Calculated properties

AM05 gives a neutral Mo-on-Ge antisite in MoGeSi (I4mm) (27-atom cell, from the pure elements) (remark: doubtful: it includes the strain energy of another functional's geometry) a defect formation enthalpy ΔHf of 2.99 eV.

r2SCAN predicts that a neutral Co vacancy (site 1 of 3) in Li4Co3OF8 (Cm) (48-atom cell, from the pure elements) (remark: doubtful: it includes the strain energy of another functional's geometry) has a defect formation enthalpy ΔHf of 1.49 eV.

PBEsol predicts that neutral N in an interstitial position in Th-Al compound Th₃Al₂ (P4/mbm) (Th-rich environment, 30 atoms per supercell) has a defect formation enthalpy ΔHf of -2.41 eV.

PBEsol gives a neutral Li vacancy (next to 4 Ag and 4 Li) in Li2AgAl (F-43m) (32-atom cell, from the pure elements) (remark: doubtful) a defect formation enthalpy ΔHf of 1.36 eV.

LAK predicts that a neutral Mo monovacancy in a sheet of MoS₂ (molybdenum disulfide) (S-rich environment, 36 atoms per supercell) (remark: doubtful: it includes the strain energy of another functional's geometry) has a defect formation enthalpy ΔHf of 4.46 eV.

LDA predicts that a neutral Se-on-Ta antisite in WTaSe4 (P-6m2) (24-atom cell, from the pure elements) (remark: doubtful: it includes the strain energy of another functional's geometry) has a defect formation enthalpy ΔHf of 3.66 eV.

WC predicts that neutral Li in an interstitial position in calcite calcium carbonate (R3̄c) (40-site supercell, all Δμ = 0 relative to the elemental phases) (remark: doubtful: it includes the strain energy of another functional's geometry) has a defect formation enthalpy ΔHf of 0.78 eV.

PBE predicts that a neutral Ba monovacancy (site 2 of 2) in barium phosphide (Ba₃P₄) (Cc) (P-rich environment, 28 atoms per supercell) has a defect formation enthalpy ΔHf of 1.54 eV.

PBEsol gives a neutral Li monovacancy (site 4 of 6) in As1 Li6 O8 Sb1 (P2) (32-site supercell, all Δμ = 0 relative to the elemental phases) a defect formation enthalpy ΔHf of 4.87 eV.

PBE gives a neutral Ti monovacancy in titanium tantalum silicide (TiTaSi₄) (F222) (36-site supercell, all Δμ = 0 relative to the elemental phases) (remark: doubtful: it includes the strain energy of another functional's geometry) a defect formation enthalpy ΔHf of 3.78 eV.

PBE+D3(BJ) predicts that a neutral Se vacancy (site 3 of 3) in WMoSe3Te (P3m1) (24-atom cell, from the pure elements) has a defect formation enthalpy ΔHf of 3.46 eV.

PBEsol gives a neutral As monovacancy in Al4 As2 P1 Sb1 (P4̄2m) (64-site supercell, all Δμ = 0 relative to the elemental phases) (remark: doubtful: it includes the strain energy of another functional's geometry) a defect formation enthalpy ΔHf of 3.11 eV.

PBEsol predicts that a neutral Zr vacancy in ZrAg (R-3m) (32-atom cell, Zr-rich) has a defect formation enthalpy ΔHf of 1.67 eV.

PBE predicts that a neutral P monovacancy (next to 1 Ga and 3 In) in indium gallium phosphide (In₂GaP₃) (P3m1) (24-atom supercell under +0.5% (0001) biaxial strain ({111} of the parent cubic lattice), pure-element chemical potentials) (remark: doubtful: it includes the strain energy of another functional's geometry) has a defect formation enthalpy ΔHf of 2.07 eV.

PBE predicts that a neutral Sn-on-C antisite defect (site 5 of 5) in C5 Si4 Sn1 (P3m1) (30-site supercell, all Δμ = 0 relative to the elemental phases) has a defect formation enthalpy ΔHf of 6.28 eV.

PBEsol gives a neutral S-on-Se antisite defect in Cd4 S1 Se1 Te2 (R3m) (32-site supercell, all Δμ = 0 relative to the elemental phases) a defect formation enthalpy ΔHf of -0.02 eV.

PBE gives a neutral Mo monovacancy (9-fold site) in Ge3 Mo8 Si3 V2 (C2) (32-site supercell, all Δμ = 0 relative to the elemental phases) a defect formation enthalpy ΔHf of 1.49 eV.

PBEsol predicts that a neutral P monovacancy in barium ruthenium phosphide (BaRu₂P₂) (I4/mmm) (25-site supercell, all Δμ = 0 relative to the elemental phases) has a defect formation enthalpy ΔHf of 4.98 eV.

r2SCAN gives a neutral Te vacancy (7-fold site) in Cs2Te3 (Cc) (30-atom cell, Cs-rich) (remark: doubtful: it includes the strain energy of another functional's geometry) a defect formation enthalpy ΔHf of -0.79 eV.

MACE-MPA-0+D3(BJ) (machine-learned potential) predicts that a neutral Te monovacancy in zinc-blende cadmium telluride (F4̄3m) (Cd-rich environment, 32 atoms per supercell) has a defect formation enthalpy ΔHf of 1.67 eV.

r2SCAN predicts that a neutral Pt monovacancy in pyrite-type platinum diantimonide (Pa3̄) (Pt-rich environment, 24 atoms per supercell) has a defect formation enthalpy ΔHf of 3.74 eV.

PBEsol predicts that a neutral Se-on-Pb antisite in SnPbSe2 (P4/mmm) (32-atom cell, from the pure elements) has a defect formation enthalpy ΔHf of 2.35 eV.

PBE gives a neutral Sr vacancy in scheelite-type SrMoO4 (I41/a) (24-atom cell, from the pure elements) a defect formation enthalpy ΔHf of 10.78 eV.

LDA gives a neutral O monovacancy (next to 2 Mg and 2 Pt) in magnesium platinum oxide (Mg₂PtO₄) (Imma) (28-site supercell, all Δμ = 0 relative to the elemental phases) a defect formation enthalpy ΔHf of 3.80 eV.